transition-state theory on optB88-vdW//r2SCAN+rVV10 gives the reaction [C5HF6O2]* + HfCp(NMe2)3 → NMe2* + [C5HF6O2]Hf(C5H5)(NMe2)2 (HfCp(NMe2)3 = (cyclopentadienyl)tris(dimethylamido)hafnium) at a full inhibitor layer of hexafluoroacetylacetone (enol) (bound by Hhfac + NH2* → C5HO2F6* + NH3; 1.7 per nm²) on amorphous Si$_3$N$_4$ surface with 4.3 NH$_2$ nm⁻² and 4.3 NH nm⁻² (cell footprint 1.16 nm², gas pressure set to 10 Pa) (remark: not checked against measurements; a higher saddle may lie on the way; its edge-sharing tetrahedra may be unusually reactive; one patch of a glass that a learned potential made; the slab has a lower form; with estimated vibrations) a log10[k(250 °C)/s⁻¹] for the adsorbed precursor state reacting of -17.2.
transition-state theory on HSE06-D3(BJ)//r2SCAN+rVV10 gives the reaction Ru(dmpd)* + H2 → RuH(dmpd)* + H* (with that H on an atom that held the fragment) on amorphous SiO2 with 4.1 OH per nm², carrying the product of O-H* + Ru(dmpd)2 → O-Ru(dmpd)* + Hdmpd (cell footprint 1.45 nm², gas pressure set to 10 Pa) (remark: not checked against measurements; one patch of a glass that a learned potential made; the precursor's own reaction is doubtful; the slab has a lower form) a log10[k(250 °C)/s⁻¹] for the adsorbed precursor state reacting of 5.8.
transition-state theory on rev-vdW-DF2//r2SCAN+rVV10 gives the reaction [C5H7O2]* + Mo(NMe2)4 → NMe2* + [C5H7O2]Mo(NMe2)3* (Mo(NMe2)4 = tetrakis(dimethylamido)molybdenum) at a full inhibitor layer of acetylacetone (enol) (bound by Hacac → C5H7O2* + ½ H2; 2.7 per nm²), less one molecule per cell, on clean (110) surface of tungsten (cell footprint 1.48 nm², gas pressure set to 10 Pa) (remark: not checked against measurements; from a constrained structure, not a true saddle; its electronic state is in doubt; with estimated vibrations) a log10[k(250 °C)/s⁻¹] for the adsorbed precursor state reacting of -16.1.
transition-state theory on optB88-vdW//r2SCAN+rVV10 predicts that the reaction HfI4 → HfI4* (between the inhibitors) at a full inhibitor layer of butanal (bound by butanal → C4H7O* + ½ H2; 3.8 per nm²) on bare Ru(0001) (1.57 nm² cell, gas at 10 Pa) (remark: not checked against measurements; from a constrained structure, not a true saddle; the inhibitors move aside, over an unknown barrier; the top may be a constrained point on the way into the layer; with estimated vibrations) has a log10[k(250 °C)/s⁻¹] for the adsorbed precursor state reacting of 9.8.
transition-state theory on rev-vdW-DF2//r2SCAN+rVV10 predicts that the reaction O-H* + HfCp(OMe)3 → O-Hf(OMe)3* + CpH (HfCp(OMe)3 = (cyclopentadienyl)trimethoxohafnium) at a full inhibitor layer of bis(dimethylamino)dimethylsilane (bound by SiMe2(NMe2)2 + H* → SiC4H12N* + C2H7N; 1.7 per nm²), less one molecule per cell, on a-HfO$_2$ (6.7 OH/nm²) (cell footprint 1.19 nm², gas pressure set to 10 Pa) (remark: not checked against measurements; a higher saddle may lie on the way; one patch of a glass that a learned potential made; with estimated vibrations) has a log10[k(250 °C)/s⁻¹] for the adsorbed precursor state reacting of 2.7.
transition-state theory on optB88-vdW//r2SCAN+rVV10 predicts that the reaction Si2H6 → SiH2(SiH3)* + H* on amorphous Al2O3 with 7.2 OH per nm² (1.11 nm² cell, gas at 10 Pa) (remark: r2SCAN+rVV10 missed its lab check on sticking probabilities; a lower path may exist; includes a surface proton's move; one patch of a glass that a learned potential made; the saddle may be that of another motion; the slab has a lower form; with estimated vibrations) has a log10[k(250 °C)/s⁻¹] for the adsorbed precursor state reacting of -1.9.
transition-state theory on optB88-vdW//r2SCAN+rVV10 gives the reaction Mo(CO)5* + H2 → Mo(CO)4(H2)* + CO on TiN(111), with a full layer of O in the places of the next N, and H on one O in three, carrying the product of Mo(CO)6 → Mo(CO)5* + CO (cell footprint 0.93 nm², gas pressure set to 10 Pa) (remark: not checked against measurements; the ligand could probably leave far faster unaided; the precursor's own reaction is doubtful; the saddle may be that of another motion) a log10[k(250 °C)/s⁻¹] for the adsorbed precursor state reacting of 3.1.
transition-state theory on rev-vdW-DF2//r2SCAN+rVV10 predicts that the reaction [C5H7O2]* + Ru(tmm)(CO)3 → [C5H7O2]Ru(tmm)(CO)2* + CO (Ru(tmm)(CO)3 = tricarbonyl(trimethylenemethane)ruthenium) at a full inhibitor layer of acetylacetone (enol) (bound by Hacac → C5H7O2* + ½ H2; 2.7 per nm²) on clean (111) surface of copper (cell footprint 1.48 nm², gas pressure set to 10 Pa) (remark: not checked against measurements; from a constrained structure, not a true saddle; with estimated vibrations) has a log10[k(250 °C)/s⁻¹] for the adsorbed precursor state reacting of -6.2.